[LDA] TaSn2S3TeSe2 in Cm, no. 8 (remark: doubtful: it includes the strain energy of another functional's geometry): E_mix (ref. TaSn2S3Se3 and TaSn2S3Te3, both Cm) = -4.126 meV per atom